Calculated properties

We ran r2SCAN+rVV10 on C14H16O2Pd (space group C2221) and found that its electrons per atom (filled shells, Pd 4d) is 8.8, its band centre from the valence band top (filled shells, Pd 4d) is -2.11 eV, its electrons per atom (filled shells, H 1s) is 0.7, its band centre from the valence band top (filled shells, H 1s) is -5.44 eV, its electrons per atom (filled shells, C 2p) is 2.8 and its band centre from the valence band top (filled shells, C 2p) is -5.02 eV.
When Ba3Sr6Ag (space group P21/m) is calculated with r2SCAN, the electrons per atom (filled shells, Ba 5p) is 6.0, the band centre from the Fermi level (filled shells, Ba 5p) is -14.71 eV, the electrons per atom (filled shells, Ag 4d) is 9.9 and the band centre from the Fermi level (filled shells, Ag 4d) is -4.88 eV.